Crystal & Space group & Case & Method & Remark & Average distance from the Te site to its first coordination shell [Å] \\
\hline
C4H6N2Te3 & P21/c, monoclinic & - & HSE06+D3 & - & 2.082 \\
Cs2SrSnGeTe4 & Cm & - & r2SCAN & - & 2.945 \\
K2Li2HfTe4 & C2/m, monoclinic & - & HSE06 & - & 2.815 \\
SnMoTe4 & Cm, monoclinic & - & r²SCAN+rVV10 & - & 2.832 \\
C16H12Te2 & P21/c, monoclinic & - & HSE06+D3 & - & 2.055 \\
Pb2SnZnTe4 & Pm, monoclinic & - & HSE06 & - & 2.914 \\
C10H16N2O3Te4 & C2/c, monoclinic & - & r²SCAN+D3(BJ) & - & 2.067 \\
LaAg5Te4 & C2/m & - & r2SCAN & - & 2.905 \\
Y5Te7 & C2/m & - & r2SCAN & - & 3.123 \\
C6H9N3Te2 & P21 & - & HSE06+D3 & - & 2.071 \\
Ag2Sb2MnTe6 & C2/m, monoclinic & - & r2SCAN & - & 2.963 \\
C4H7I2NTe2 & Cc, monoclinic & - & PBEsol & - & 2.119 \\
NaHTe & P21/m, monoclinic & - & PBEsol & - & 1.689 \\
C2ZnN2Te2 & C2/m, monoclinic & at a pressure of 0.5 GPa & HSE06+D3 & doubtful: two programs disagree under rVV10 & 2.063 \\
C8H18N2Te4 & C2/m, monoclinic & - & HSE06+D3 & - & 2.034 \\